DFT results

- amorphous InGaZnO4, O atom (bonded to 1 In and 2 Ga; 3.51 Å from the defect) at an O vacancy holding one H (charge +1; as H on metal; the missing O was bonded to 1 In, 1 Ga and 2 Zn; nearest metals Ga at 1.9 Å, In at 2.3 Å, Zn at 2.6 Å, Zn at 3.1 Å and In at 3.6 Å): LAK on r2SCAN geometries (remark: such values missed their lab check; a learned potential made the glass; includes a lasting rearrangement of the glass) electric quadrupole coupling constant C_Q of the O-17 nucleus 3.35 MHz